With revPBE0, we obtain for Sn substituting for As in CaMgAsO4F [C2/c] (1 in 4) a calculated gap between the highest occupied and lowest unoccupied levels of 3.334 eV, a total magnetic moment per cell of 1 μB and a highest spin moment of any atom of 0.481 μB.

Calculations on a neutral Cr vacancy (site 2 of 2) in MnCr₂GeSe₆ [R3, rhombohedral] (supercell of 30 atoms) with r2SCAN meta-GGA yield an average outward relaxation of the first-neighbor shell around the defect of 0.064 Å and a maximum host-atom displacement of 0.502 Å.

Calculations on a neutral Al vacancy (site 1 of 2) in LiHAlPO₅ [P1̄, triclinic] (supercell of 36 atoms) with HSE06 hybrid DFT (remark: doubtful: differences from other cells or methods may come from unequal k-meshes, smearings or other settings) yield a highest spin moment of any atom of 0.403 μB.

Calculations on the (101̄1) facet of hexagonal Ti₃Sn (slab thickness = 6.9 Å) with r2SCAN meta-GGA yield a density of states N(E) averaged over approximately EF ± 0.2 eV of 1.319 states/eV per atom.

With DFT-LDA, we obtain for the (10-11) surface of LaMn6Sn4Ge2 [P6/mmm] (8.1 Å film) a magnetic moment per atom of 1.19 Bohr magnetons per atom.

Calculations on neutral antisite Bi on the Na sublattice in CsNa₂Bi [R3̄m, rhombohedral] (32 atoms per supercell, pure elements as reference) with HSE06 hybrid DFT (remark: doubtful: it includes the strain energy of another functional's geometry) yield an E_form of 0.83 eV.

With HSE06 hybrid DFT, we obtain for the neutral N self-interstitial in Zr₇C₃N₄ [C2/m, monoclinic] (supercell of 42 atoms) a density of states N(E) averaged over approximately EF ± 0.4 eV of 0.215 states/eV per atom.

With DFT (PBEsol), we obtain for a neutral Fe vacancy in K₂TiFeO₆ [P4mm, tetragonal] (40 atoms per supercell, pure elements as reference) (remark: doubtful) an E_form of 4.40 eV.